Calculated properties

the reactant complex of the gas-phase oxidative addition Pt(CH3)2(cod) + HBr → PtH(CH3)2(cod)Br (singlet; cod: 1,5-cyclooctadiene) was studied in PBE0-D3(BJ)//ωB97X-D3(BJ) (remark: not checked against measurements), where its enthalpy change from the free reactants at 298 K equals -36.4 kJ/mol.